Calculated properties

## Ca$_{3}$Ga$_{2}$O$_{6}$ in #167
HSE06 hybrid DFT results
theoretical VBM–CBM gap: 3.88 eV

## Na2ScInCl6 in R3, +2.25% uniaxial strain along [1-100]
HSEsol results
theoretical VBM–CBM gap: 3.67 eV

## hexagonal lithium antimonide in #194, under biaxial strain of +3.6% in the (0001) plane
GW (G0W0 from PBEsol) results
theoretical VBM–CBM gap: 1.24 eV
experiment: Li3Sb (hexagonal, P63/mmc): band gap 1.0 eV (n-type photocathode)

## Cu2ZnSnSe4 in I-42m, +6.75% shear strain between [110] and [001]
HSE06 hybrid DFT results
theoretical VBM–CBM gap: 0.51 eV
experiment: unstrained Cu2ZnSnSe4 (kesterite): band gap 1.0 eV (direct)

## SnO2 in Fd-3m
DFT (PBEsol) results
theoretical VBM–CBM gap: 1.95 eV
experiment: SnO2 (phase not stated): band gap 3.5 eV (approximate value, undoped n-type)

## Co$_{3}$Pd$_{2}$ in #166, without spin polarization
HSE06 hybrid DFT results
theoretical VBM–CBM gap: 0.00 eV

## Mo$_{2}$SSe$_{3}$ in #156
rev-vdW-DF2 results
theoretical VBM–CBM gap: 0.74 eV

## PtCu$_{2}$Al$_{3}$ in #164
LAK results
theoretical VBM–CBM gap: 0.00 eV